Computed values

r2SCAN run on Li3Tl2Pb (space group P-3m1) finished: ρ_calc = 8.32 g/cc, formation energy ΔEcp relative to the most competing phases = -2 meV per atom, E_coh = 2.23 eV atom⁻¹, density of states at the Fermi level = 0.32 per eV per atom